DFT results

* amorphous In-Ga-Zn oxide (In:Ga:Zn = 1:2:1), Zn atom (neighbours O at 1.94, 1.97, 2.00, 2.17 and 2.35 Å; nearest metal Zn at 2.89 Å; 2.35 Å from the defect) at interstitial H (charge 0; as unbonded H; nearest metals Zn at 2.3 Å, Ga at 2.5 Å, Zn at 2.7 Å, Ga at 2.7 Å and In at 2.7 Å): HSE06 on r²SCAN geometries (remark: a learned potential made the glass; the isotropic part lacks core polarization; this form is never the stable one in HSE06) Fermi contact term a_iso for ⁶⁷Zn -17.8 MHz, ⁶⁷Zn hyperfine coupling Axx (smallest-magnitude principal value) -17.1 MHz, intermediate-magnitude principal value of the ⁶⁷Zn hyperfine tensor -17.7 MHz, ⁶⁷Zn hyperfine coupling Azz (largest-magnitude principal value) -18.6 MHz
* InGaZnO₄ (amorphous, low density, 5.24 g/cm³), Zn atom (neighbours O at 1.96, 1.96 and 2.08 Å; nearest metal Zn at 2.89 Å; 1.95 Å from the defect) at an O vacancy holding one H (charge 0; as H on metal; the missing O was bonded to 1 Ga and 2 Zn; nearest metals Ga at 1.8 Å, Zn at 1.9 Å, Zn at 2.1 Å, Zn at 2.8 Å and Zn at 3.8 Å): LAK on r²SCAN geometries (remark: not checked against measurements; a learned potential made the glass; it may ionize in a larger cell; the isotropic part lacks core polarization; this form is never the stable one in HSE06) Fermi contact term a_iso for ⁶⁷Zn 249 MHz, ⁶⁷Zn hyperfine coupling Axx (smallest-magnitude principal value) 239 MHz, intermediate-magnitude principal value of the ⁶⁷Zn hyperfine tensor 242 MHz, ⁶⁷Zn hyperfine coupling Azz (largest-magnitude principal value) 265 MHz
* amorphous In-Zn oxide (In:Zn = 1:3), Zn atom (neighbours O at 1.93, 2.01, 2.03 and 2.07 Å; H at 2.02 Å; nearest metal Zn at 2.86 Å; 2.02 Å from the defect) at interstitial H (charge 0; as H on metal; nearest metals Zn at 1.7 Å, Zn at 2.0 Å, Zn at 2.0 Å, Zn at 2.7 Å and Zn at 3.1 Å): HSE06 on r²SCAN geometries (remark: a learned potential made the glass; the structure isn't a minimum in HSE06; the isotropic part lacks core polarization; this form is never the stable one in HSE06) Fermi contact term a_iso for ⁶⁷Zn -27.4 MHz, ⁶⁷Zn hyperfine coupling Axx (smallest-magnitude principal value) -23.1 MHz, intermediate-magnitude principal value of the ⁶⁷Zn hyperfine tensor -28.5 MHz, ⁶⁷Zn hyperfine coupling Azz (largest-magnitude principal value) -30.7 MHz
* amorphous Ga-Zn oxide (Ga:Zn = 1:5), Zn atom (neighbours O at 1.94, 1.95, 2.00 and 2.08 Å; nearest metal Ga at 2.84 Å; 4.69 Å from the defect) at an O vacancy (charge +1; the missing O was bonded to 1 Ga and 3 Zn; nearest metals Ga at 1.7 Å, Zn at 1.9 Å, Zn at 2.5 Å, Zn at 2.7 Å and Ga at 3.2 Å): DFT-r2SCAN (remark: not checked against measurements; a learned potential made the glass; the isotropic part lacks core polarization; this form is never the stable one in HSE06) Fermi contact term a_iso for ⁶⁷Zn 7.1 MHz, ⁶⁷Zn hyperfine coupling Axx (smallest-magnitude principal value) 6.2 MHz, intermediate-magnitude principal value of the ⁶⁷Zn hyperfine tensor 6.6 MHz, ⁶⁷Zn hyperfine coupling Azz (largest-magnitude principal value) 8.4 MHz
* amorphous multicomponent oxide with In, Ga and Zn cations in a mole ratio of 3:2:1, Zn atom (neighbours O at 1.92, 2.00, 2.01 and 2.05 Å; nearest metal Ga at 2.99 Å; 2.05 Å from the defect) at an O vacancy holding one H (charge 0; as H on metal; the missing O was bonded to 1 Ga and 3 Zn; nearest metals Zn at 1.7 Å, Ga at 1.8 Å, Zn at 2.0 Å, In at 3.2 Å and Ga at 3.5 Å): HSE06 on r²SCAN geometries (remark: not checked against measurements; a learned potential made the glass; the isotropic part lacks core polarization; this form is never the stable one in HSE06) Fermi contact term a_iso for ⁶⁷Zn -7.8 MHz, ⁶⁷Zn hyperfine coupling Axx (smallest-magnitude principal value) -7.0 MHz, intermediate-magnitude principal value of the ⁶⁷Zn hyperfine tensor -7.5 MHz, ⁶⁷Zn hyperfine coupling Azz (largest-magnitude principal value) -9.0 MHz
* amorphous In-Ga-Zn oxide (In:Ga:Zn = 3:1:1), Zn atom (neighbours O at 1.92, 1.96, 2.08, 2.08 and 2.19 Å; nearest metal Zn at 2.61 Å; 3.9 Å from the defect) at interstitial H (charge 0; as H on metal; nearest metals In at 1.9 Å, Ga at 2.0 Å, Zn at 2.4 Å, In at 3.5 Å and Zn at 3.6 Å): LAK on r²SCAN geometries (remark: a learned potential made the glass; the structure isn't a minimum in HSE06; the isotropic part lacks core polarization; this form is never the stable one in HSE06) Fermi contact term a_iso for ⁶⁷Zn -21.5 MHz, ⁶⁷Zn hyperfine coupling Axx (smallest-magnitude principal value) -15.8 MHz, intermediate-magnitude principal value of the ⁶⁷Zn hyperfine tensor -21.4 MHz, ⁶⁷Zn hyperfine coupling Azz (largest-magnitude principal value) -27.3 MHz
* amorphous Ga-Zn-O with Ga:Zn = 1:1, Zn atom (neighbours O at 1.91, 1.94, 1.98 and 2.00 Å; nearest metal Zn at 2.92 Å; 4.99 Å from the defect) at an O vacancy (charge +1; the missing O was bonded to 2 Ga and 1 Zn; nearest metals Ga at 1.8 Å, Zn at 2.2 Å, Ga at 2.9 Å, Zn at 2.9 Å and Ga at 3.2 Å): DFT-r2SCAN (remark: not checked against measurements; a learned potential made the glass; the isotropic part lacks core polarization; this form is never the stable one in HSE06) Fermi contact term a_iso for ⁶⁷Zn 13.3 MHz, ⁶⁷Zn hyperfine coupling Axx (smallest-magnitude principal value) 11.9 MHz, intermediate-magnitude principal value of the ⁶⁷Zn hyperfine tensor 12.4 MHz, ⁶⁷Zn hyperfine coupling Azz (largest-magnitude principal value) 15.4 MHz
* amorphous In-Zn-O with In:Zn = 1:2, Zn atom (neighbours O at 1.90, 1.96 and 1.99 Å; nearest metal Zn at 2.79 Å; 1.69 Å from the defect) at an O vacancy (charge +1; the missing O was bonded to 1 In and 3 Zn; nearest metals Zn at 1.7 Å, In at 1.8 Å, Zn at 2.2 Å, Zn at 2.7 Å and In at 3.2 Å): HSE06 on r²SCAN geometries (remark: not checked against measurements; a learned potential made the glass; it may ionize in a larger cell; the isotropic part lacks core polarization; this form is never the stable one in HSE06) Fermi contact term a_iso for ⁶⁷Zn 205 MHz, ⁶⁷Zn hyperfine coupling Axx (smallest-magnitude principal value) 195 MHz, intermediate-magnitude principal value of the ⁶⁷Zn hyperfine tensor 198 MHz, ⁶⁷Zn hyperfine coupling Azz (largest-magnitude principal value) 222 MHz
* amorphous Ga-Zn oxide (Ga:Zn = 1:2), Zn atom (neighbours O at 1.91, 1.97, 2.06, 2.10 and 2.47 Å; nearest metal Zn at 2.91 Å; 3.53 Å from the defect) at interstitial H (charge 0; as H on metal; nearest metals Zn at 1.9 Å, Zn at 1.9 Å, Zn at 2.8 Å, Ga at 2.9 Å and Ga at 3.4 Å): DFT-r2SCAN (remark: a learned potential made the glass; the structure isn't a minimum in HSE06; the isotropic part lacks core polarization; this form is never the stable one in HSE06) Fermi contact term a_iso for ⁶⁷Zn -3.3 MHz, ⁶⁷Zn hyperfine coupling Axx (smallest-magnitude principal value) -1.9 MHz, intermediate-magnitude principal value of the ⁶⁷Zn hyperfine tensor -3.6 MHz, ⁶⁷Zn hyperfine coupling Azz (largest-magnitude principal value) -4.2 MHz
* amorphous multicomponent oxide with In, Ga and Zn cations in a mole ratio of 1:3:6, metal with the most spin at interstitial H (charge 0; with a neutral H atom or a hole on O): HSE06 on r²SCAN geometries (remark: a learned potential made the glass; the isotropic part lacks core polarization; such forms are almost never the stable ones; some sites aren't minima in HSE06; most sites ionize in HSE06) isotropic ⁶⁷Zn hyperfine coupling (mean over 10 sites where that is Zn) -47.0 MHz, isotropic ⁶⁷Zn hyperfine coupling (lowest of 10 sites where that is Zn) -75.0 MHz, isotropic ⁶⁷Zn hyperfine coupling (highest of 10 sites where that is Zn) -8.0 MHz, scatter (1σ) of the isotropic ⁶⁷Zn hyperfine coupling (over 10 sites where that is Zn) 21 MHz, isotropic ⁶⁷Zn hyperfine coupling (mean over the 3 sites where it's bonded to 3 O and 1 H) -59.0 MHz, isotropic ⁶⁷Zn hyperfine coupling (mean over the 5 sites where it's bonded to 4 O and 1 H) -55.0 MHz
* amorphous In-Zn-O with In:Zn = 1:5, Zn atom (neighbours O at 1.95, 1.98, 1.99 and 2.00 Å; nearest metal Zn at 2.77 Å; 3.06 Å from the defect) at interstitial H (charge 0; as H on metal; nearest metals Zn at 1.7 Å, Zn at 1.7 Å, Zn at 2.5 Å, Zn at 2.9 Å and Zn at 3.0 Å): DFT-r2SCAN (remark: a learned potential made the glass; the structure isn't a minimum in HSE06; the isotropic part lacks core polarization; this form is never the stable one in HSE06) Fermi contact term a_iso for ⁶⁷Zn -6.2 MHz, ⁶⁷Zn hyperfine coupling Axx (smallest-magnitude principal value) -5.5 MHz, intermediate-magnitude principal value of the ⁶⁷Zn hyperfine tensor -5.8 MHz, ⁶⁷Zn hyperfine coupling Azz (largest-magnitude principal value) -7.3 MHz
* amorphous In-Zn-O with In:Zn = 2:1, Zn atom (neighbours O at 1.85, 1.86 and 1.92 Å; nearest metal Zn at 3.07 Å; 2.48 Å from the defect) at an O vacancy (charge +1; the missing O was bonded to 1 In and 3 Zn; nearest metals Zn at 1.9 Å, Zn at 2.4 Å, In at 2.4 Å, Zn at 2.5 Å and In at 3.3 Å): DFT-r2SCAN (remark: not checked against measurements; a learned potential made the glass; the isotropic part lacks core polarization; this form is never the stable one in HSE06) Fermi contact term a_iso for ⁶⁷Zn 24.0 MHz, ⁶⁷Zn hyperfine coupling Axx (smallest-magnitude principal value) 19.6 MHz, intermediate-magnitude principal value of the ⁶⁷Zn hyperfine tensor 20.1 MHz, ⁶⁷Zn hyperfine coupling Azz (largest-magnitude principal value) 32.2 MHz
* amorphous In-Zn-O with In:Zn = 1:1, Zn atom (neighbours O at 1.98, 2.00, 2.01, 2.08 and 2.47 Å; H at 1.70 Å; nearest metal Zn at 2.89 Å; 1.7 Å from the defect) at interstitial H (charge 0; as H on metal; nearest metals Zn at 1.7 Å, In at 2.1 Å, In at 2.4 Å, In at 3.0 Å and In at 3.3 Å): HSE06 on r²SCAN geometries (remark: a learned potential made the glass; the structure isn't a minimum in HSE06; the isotropic part lacks core polarization; this form is never the stable one in HSE06) Fermi contact term a_iso for ⁶⁷Zn -72.1 MHz, ⁶⁷Zn hyperfine coupling Axx (smallest-magnitude principal value) -56.6 MHz, intermediate-magnitude principal value of the ⁶⁷Zn hyperfine tensor -67.2 MHz, ⁶⁷Zn hyperfine coupling Azz (largest-magnitude principal value) -92.4 MHz
* amorphous multicomponent oxide with In, Ga and Zn cations in a mole ratio of 3:1:2, Zn atom (neighbours O at 1.83, 1.89 and 2.00 Å; H at 1.69 Å; nearest metal Zn at 2.65 Å; 1.69 Å from the defect) at an O vacancy holding two H (charge +1; as two H on metals; the missing O was bonded to 2 In, 1 Ga and 1 Zn; nearest metals In at 2.1 Å, In at 2.1 Å, Ga at 2.3 Å, Zn at 2.8 Å and Ga at 3.3 Å): DFT-r2SCAN (remark: a learned potential made the glass; the isotropic part lacks core polarization; this form is never the stable one in HSE06) Fermi contact term a_iso for ⁶⁷Zn -65.9 MHz, ⁶⁷Zn hyperfine coupling Axx (smallest-magnitude principal value) -46.5 MHz, intermediate-magnitude principal value of the ⁶⁷Zn hyperfine tensor -63.7 MHz, ⁶⁷Zn hyperfine coupling Azz (largest-magnitude principal value) -87.6 MHz
* amorphous multicomponent oxide with In, Ga and Zn cations in a mole ratio of 1:1:2, Zn atom (neighbours O at 1.89, 1.94 and 2.02 Å; nearest metal In at 3.04 Å; 1.84 Å from the defect) at an O vacancy (charge +1; the missing O was bonded to 2 In and 2 Zn; nearest metals Zn at 1.8 Å, In at 2.2 Å, In at 2.5 Å, Zn at 2.6 Å and Ga at 3.3 Å): HSE06 on r²SCAN geometries (remark: not checked against measurements; a learned potential made the glass; the isotropic part lacks core polarization; this form is never the stable one in HSE06) Fermi contact term a_iso for ⁶⁷Zn 133 MHz, ⁶⁷Zn hyperfine coupling Axx (smallest-magnitude principal value) 124 MHz, intermediate-magnitude principal value of the ⁶⁷Zn hyperfine tensor 128 MHz, ⁶⁷Zn hyperfine coupling Azz (largest-magnitude principal value) 148 MHz
* amorphous multicomponent oxide with In, Ga and Zn cations in a mole ratio of 4:2:3, Zn atom (neighbours O at 1.92, 1.97, 2.10 and 2.38 Å; H at 1.78 Å; nearest metal Zn at 2.72 Å; 1.78 Å from the defect) at interstitial H (charge 0; as H on metal; nearest metals Zn at 1.8 Å, Ga at 2.6 Å, Zn at 2.8 Å, In at 2.8 Å and In at 3.1 Å): DFT-r2SCAN (remark: a learned potential made the glass; the structure isn't a minimum in HSE06; the isotropic part lacks core polarization; this form is never the stable one in HSE06) Fermi contact term a_iso for ⁶⁷Zn 14.1 MHz, ⁶⁷Zn hyperfine coupling Axx (smallest-magnitude principal value) 1.5 MHz, intermediate-magnitude principal value of the ⁶⁷Zn hyperfine tensor 11.3 MHz, ⁶⁷Zn hyperfine coupling Azz (largest-magnitude principal value) 29.5 MHz
* amorphous multicomponent oxide with In, Ga and Zn cations in a mole ratio of 1:3:2, Zn atom (neighbours O at 1.88, 1.91 and 2.20 Å; nearest metal Ga at 2.74 Å; 4.56 Å from the defect) at an O vacancy holding one H (charge 0; as H on metal; the missing O was bonded to 3 Ga; nearest metals Ga at 1.9 Å, Ga at 1.9 Å, Ga at 2.5 Å, Ga at 3.3 Å and Ga at 3.3 Å): HSE06 on r²SCAN geometries (remark: not checked against measurements; a learned potential made the glass; the isotropic part lacks core polarization; this form is never the stable one in HSE06) Fermi contact term a_iso for ⁶⁷Zn 173 MHz, ⁶⁷Zn hyperfine coupling Axx (smallest-magnitude principal value) 162 MHz, intermediate-magnitude principal value of the ⁶⁷Zn hyperfine tensor 167 MHz, ⁶⁷Zn hyperfine coupling Azz (largest-magnitude principal value) 191 MHz
* amorphous multicomponent oxide with In, Ga and Zn cations in a mole ratio of 2:1:3, Zn atom (neighbours O at 1.92, 1.93, 1.97 and 1.97 Å; nearest metal Ga at 2.93 Å; 4.37 Å from the defect) at an O vacancy holding one H (charge 0; as H on metal; the missing O was bonded to 2 In, 1 Ga and 1 Zn; nearest metals Zn at 2.1 Å, In at 2.2 Å, In at 2.2 Å, Ga at 2.2 Å and Zn at 3.4 Å): HSE06 on r²SCAN geometries (remark: not checked against measurements; a learned potential made the glass; the isotropic part lacks core polarization; this form is never the stable one in HSE06) Fermi contact term a_iso for ⁶⁷Zn -9.7 MHz, ⁶⁷Zn hyperfine coupling Axx (smallest-magnitude principal value) -9.4 MHz, intermediate-magnitude principal value of the ⁶⁷Zn hyperfine tensor -9.6 MHz, ⁶⁷Zn hyperfine coupling Azz (largest-magnitude principal value) -10.2 MHz
* amorphous multicomponent oxide with In, Ga and Zn cations in a mole ratio of 1:1:4, Zn atom (neighbours O at 1.93, 1.98 and 2.02 Å; nearest metal Zn at 2.93 Å; 1.89 Å from the defect) with the most spin in its sphere at an O vacancy (charge +1; the missing O was bonded to 4 Zn; nearest metals Zn at 1.9 Å, Zn at 1.9 Å, Zn at 2.7 Å, Zn at 2.7 Å and Zn at 3.4 Å): DFT-r2SCAN (remark: not checked against measurements; a learned potential made the glass; it may ionize in a larger cell; the isotropic part lacks core polarization; this form is never the stable one in HSE06) Fermi contact term a_iso for ⁶⁷Zn 383 MHz, ⁶⁷Zn hyperfine coupling Axx (smallest-magnitude principal value) 372 MHz, intermediate-magnitude principal value of the ⁶⁷Zn hyperfine tensor 373 MHz, ⁶⁷Zn hyperfine coupling Azz (largest-magnitude principal value) 403 MHz
* amorphous In-Ga-Zn oxide (In:Ga:Zn = 5:1:6), metal with the most spin at interstitial H (charge 0; with a neutral H atom or a hole on O): LAK on r²SCAN geometries (remark: a learned potential made the glass; the isotropic part lacks core polarization; such forms are almost never the stable ones; most sites ionize in HSE06) isotropic ⁶⁷Zn hyperfine coupling (mean over 9 sites where that is Zn) -39.0 MHz, isotropic ⁶⁷Zn hyperfine coupling (lowest of 9 sites where that is Zn) -82.0 MHz, isotropic ⁶⁷Zn hyperfine coupling (highest of 9 sites where that is Zn) 5.0 MHz, scatter (1σ) of the isotropic ⁶⁷Zn hyperfine coupling (over 9 sites where that is Zn) 25 MHz, isotropic ⁶⁷Zn hyperfine coupling (mean over the 3 sites where it's bonded to 3 O and 1 H) -17.0 MHz, isotropic ⁶⁷Zn hyperfine coupling (mean over the 6 sites where it's bonded to 4 O and 1 H) -50.0 MHz